Computed values

Within PBEsol on r2SCAN geometries, a chromium-for-silicon substitution (Cr_Si) in ZrSi2 (zirconium silicide) (space group No. 63) (most favorable crystallographically distinct site, rich conditions limited only by the pure elements or spontaneous vacancies, no other intermetallics or compounds included) (remark: not checked against measurements) is found to have a Cr impurity formation energy in the Zr-rich limit, referenced to bulk Cr of 0.74 eV and a Cr impurity formation energy in the Si-rich limit, referenced to bulk Cr of 1.88 eV.

A lithium-for-silicon substitution (Li_Si) in TiSi (titanium silicide) (space group No. 62) (rich limits from the elemental reference phases or the onset of spontaneous vacancy formation, neglecting secondary compound phases) was studied in DFT (r2SCAN) (remark: not checked against measurements), where its Li impurity formation energy in the Ti-rich limit, referenced to bulk Li equals 0.58 eV and its Li impurity formation energy in the Si-rich limit, referenced to bulk Li equals 2.19 eV.

Sb on Co's site in CoSi2 (space group Fm-3m) was studied in DFT (r2SCAN) (remark: not checked against measurements), where its heat of solution of antimony (references: bulk Sb and bulk Co) equals 3.92 eV.

C at a vacancy trap on the Si sublattice of NbSi2 (niobium silicide) (space group No. 180) (C with 3 neighboring Si, incl. vacancy formation, μ_C from CH4 with H2 released, μ_Si from pure Si) was studied in DFT (r2SCAN) (remark: not checked against measurements), where its E_sol (no ZPE) equals 4.69 eV and its zero-point-corrected energy of solution ΔE_sol equals 4.12 eV.